DFT results

When the reaction Al(N(CH3)2)3I* → Al(N(CH3)2)2I* + N(CH3)2* on Al-terminated γ-TiAl(110) is calculated with harmonic transition-state theory on RPBE//rev-vdW-DF2, the log10 of the rate constant of the forward reaction in s⁻¹ at 200 °C is 7.5, the log10 of the rate constant of the forward reaction in s⁻¹ at 300 °C is 8.5, the log10 of the rate constant of the forward reaction in s⁻¹ at 400 °C is 9.2 and the base-10 logarithm of the per-site reverse rate constant in s⁻¹ at 300 °C and unit coverages is 1.3. We ran DFT (r2SCAN) on an O atom (bonded to 4 In; 3.64 Å from the defect) at interstitial H (charge -1; as a hydroxyl; nearest metals In at 2.4 Å, In at 2.6 Å, In at 2.6 Å, In at 2.9 Å and In at 3.0 Å) in a-InZnO (In:Zn = 5:1) (remark: not checked against measurements; a learned potential made the glass; it may ionize in a larger cell; metals trap two of the electrons, and in HSE06 such forms are almost never as stable as charge +1; includes a lasting rearrangement of the glass; without the cell's charged background, about 0.2 eV higher per unit of positive charge; with the core hole its sign may differ) and found that its initial-state O 1s core-level shift (CLS) from the mean O binding energy in the defect-free film is -0.39 eV and its initial-state O 1s core-level binding energy shift relative to the same atom in the defect-free structure is -0.45 eV. When the reaction AlI3* → AlI2* + I* on Al-terminated Al3Ta(110) is calculated with rev-vdW-DF2 (remark: this method missed its lab check), the activation barrier relative to the adsorbed reactant is 0.33 eV and the saddle-point energy with respect to the gaseous reactant is -2.33 eV. We ran PBE0-D3(BJ)//ωB97X-D3(BJ) on the gas-phase dissociation Htfac → CF3C(OH)CHC(O)CH2 + H (parent molecule: trifluoroacetylacetone (enol)) (remark: not checked against measurements) and found that its bond dissociation energy D_0 is 3.93 eV. We ran DFT (r2SCAN) on the oxygen vacancy in ordered Hf₀.₅Zr₀.₅O₂ (Pc) (an ordered alloy, in its lowest form at each charge) (remark: not checked against measurements) and found that its lowest principal value of the force dipole tensor at defect charge q = 0 (positive when it dilates the crystal) is -4.5 eV, its middle principal value of the elastic dipole tensor Pij at q = 0 (positive = expands the crystal) is -2.7 eV and its largest eigenvalue of the defect force-dipole tensor at charge 0 (positive when the defect expands the lattice) is -0.7 eV. We ran DFT (r2SCAN) on an O atom (bonded to 4 In at 2.12 to 2.22 Å) (the higher in coupling of 2 such) in a-In₂O₃ (defect-free, quenched sample 3) (remark: such values missed their lab check; a learned potential made the glass) and found that its C_Q (e²qQ/h) of ¹⁷O is 2.01 MHz and its quadrupole asymmetry parameter η is 0.69. When the dissociation of adsorbed CHNCH into adsorbed CHNC and H on Ir(111) is calculated with RPBE//rev-vdW-DF2 (remark: not checked against measurements), the reaction energy E_rxn, non-interacting separate adsorbates is 0.07 eV. When gaseous SnFI3 (name: fluorotriiodotin) is calculated with ωB97M-V//ωB97X-D3(BJ) (remark: not checked against measurements), the ionization energy without geometry relaxation is 9.97 eV, the adiabatic ionization potential is 9.58 eV and the adiabatic electron affinity (AEA) is 2.74 eV.